{"compound": "LaNi4Si", "space_group": "Cmmm", "method": "GGA-PBEsol", "average volume per atom [Å³/atom]": 13.9}
{"compound": "Lu3Sb2S", "space_group": "P-3m1", "method": "r²SCAN", "e-ph resistivity at 300 K (I ∥ ab) [μΩ-cm]": 32.67, "c-axis resistivity due to electron-phonon scattering at 300 K [μΩ-cm]": 67.87, "dimensionless electron–phonon coupling λel-ph": 0.355, "300 K electron mean free path [nm]": 7.264}